| Compound | Case | Method | Remark | ⁷¹Ga quadrupolar coupling constant C_Q [MHz] |
|---|---|---|---|---|
| amorphous InGaZnO4 generated with a cooling rate of 3 K/ps | Ga atom (bonded to 4 O; 2.83 Å from the defect) at an O vacancy (charge +2; the missing O was bonded to 1 In, 2 Ga and 1 Zn; nearest metals In at 2.2 Å, Zn at 2.4 Å, Ga at 2.5 Å, Ga at 2.8 Å and In at 3.1 Å) | HSE06 on r²SCAN geometries | such values missed their lab check; a learned potential made the glass | -13.9 |